Calculations on the (F_i + Nb_Zr) complex in monoclinic zirconia (q = +1, S = 1/2, approximately C1 symmetry) with DD-PBE0 on HSE06 geometries (remark: a lower, rearranged state exists) yield a net spin on all the F atoms of 0.09 electrons, a net spin on all the Nb atoms of 0.00 electrons, a net spin on all the O atoms of 0.93 electrons and a net spin on all the Zr atoms of -0.02 electrons.